crystal  case  method  remark  net s spin on the atom (in its PAW sphere) [electrons]  net p spin on the atom (in its PAW sphere) [electrons]
melt-quenched amorphous InGaZnO4 (quench rate 270 K/ps)  O atom (neighbours Ga at 1.89 Å (which has 4 O), Zn at 1.92 Å (4 O), Zn at 2.12 Å (4 O), In at 2.29 Å (4 O); 3.18 Å from the defect) at an O vacancy (charge +1; the missing O was bonded to 2 In and 1 Zn; nearest metals Zn at 1.9 Å, In at 2.2 Å, In at 2.5 Å, Zn at 2.8 Å and Zn at 3.1 Å)  LAK on r2SCAN geometries  a learned potential made the glass; this form is never the stable one in HSE06  0.009  0.067